Computed values

Task: estimate the LDA result for the hcp copper (10-10) surface (10.9 Å film) (remark: doubtful: it includes the strain energy of another functional's geometry).
Answer: γ<sub>surf</sub> 1.84 J/m2
When Cu (Fm-3m) is measured, the mean surface energy is 1.65 J/m².